Calculated properties

PET-OMat-S (machine-learned potential) predicts that the (100) surface of Sc5GeSe5 [C2/m] (5.7 Å film) has a surface energy σ of 1.23 J/m^2.

r2SCAN predicts that a Mn-for-Ni substitution in D011 NiAl$_3$ (1 of 8 replaced) has a ΔE$_{sub}$ of 1.57 eV.

HSE06 predicts that the (110) surface plane of MgHf$_3$N (magnesium hafnium nitride) [Cmcm] (t$_{film}$ = 9.4 Å) (remark: doubtful: it includes the strain energy of another functional's geometry) has a surface energy σ of 2.19 J/m^2.

r²SCAN+SOC predicts that a Hf-for-Zr substitution (site 2 of 3) in Zr$_3$Ti$_3$NbN$_7$ (zirconium titanium niobium nitride) [R3m] (doped with 16.7% hafnium) has an average DOS within approximately ±0.4 eV of the Fermi level of 0.388 states/eV per atom.

r2SCAN predicts that a Zr-for-Ta substitution in Ta$_3$Zn$_2$N (tantalum zinc nitride) [P4$_1$32] (1 of 12 replaced) has a lattice parameter along the a axis of 6.980 Å, a mean distance between the dopant and its 2 nearest neighbours of 2.231 Å and a relative change in mean atomic volume of 1.234 %.

MACE-MPA-0+D3(BJ) (machine-learned potential) gives Y4Cu4O4SeS3 [I4mm] a formation enthalpy of -2.11 eV per atom.

PBEsol predicts that DyAl3 [Pm-3m] has a magnetic moment of 1.17 μB per atom.

PBEsol gives a neutral As monovacancy (site 4 of 4) in ordered AlP$_{0.5}$As$_{0.5}$ [P3m1] (supercell size: 64 atoms) (remark: doubtful: the moment doesn't fit the electron count, so bands are partly filled on this k-mesh) a M$_{tot}$ per cell of 0.778 μ_B and a maximum local spin moment of 0.068 μ_B.

r2SCAN predicts that the (010) surface plane of La$_3$Pt$_4$Ge$_2$ (lanthanum platinum germanide) [C2/m] (t$_{film}$ = 8.6 Å) has a calculated band gap E$_g$ of 0.00 eV.

HSE06+D3 predicts that a free-standing 2D crystal of InGa$_5$Se$_2$S$_4$ [Cm] (1L) has a calculated direct gap E$_g$,dir of 3.161 eV.

HSE06 gives neutral H in an interstitial position in pyrite-type PdN$_2$ (Pd-rich limit, 48-atom supercell) (remark: doubtful: it includes the strain energy of another functional's geometry) a formation enthalpy of 1.16 eV.

PBEsol predicts that K$_2$MnCl$_4$Br$_2$ [I4/mmm] has an electron effective mass of 0.66 m₀.

r2SCAN gives the (010) surface plane of CaZnTeO$_5$ [C2/c] (t$_{film}$ = 9.2 Å) a surface energy σ of 1.77 J/m^2.

HSE06 gives the (11-20) surface plane of Sc$_2$AsSe [R-3m] (t$_{film}$ = 9.5 Å) (remark: doubtful: it includes the strain energy of another functional's geometry) a surface energy σ of 1.17 J/m^2.

HSE06 predicts that Cl substituting for Te in Sn2STe [Pmc21] (1 in 8) has a calculated max. energy gap near E$_F$ of 0.241 eV and a calculated ε(lowest unoccupied) − ε(highest occupied) of 0.000 eV.

PBEsol gives the Pd-In compound Pd$_2$In [C2/m] an average DOS within approximately ±0.4 eV of the Fermi level of 0.327 states/eV per atom.